Simulation summary

- CuGa₂AsTe₂ in I4̄m2, #119: r²SCAN+rVV10 E_form -0.34 eV per atom